Calculated properties

compound, space group, method, result
Pt2PdRh4, "R-3m, No. 166", r²SCAN, reflectance at 450 nm 76 %; reflectance at 550 nm 80 %; reflectance at 633 nm 82 %; reflectance at 650 nm 82 %
C2H9N4O5P, P-1, r²SCAN+rVV10, modulus of rigidity 7.0 GPa; elastic modulus 18.9 GPa; Poisson's ratio ν 0.35; theoretical density 1.72 g cm⁻³; bulk modulus B 17.0 GPa; universal anisotropy index A^U 5.3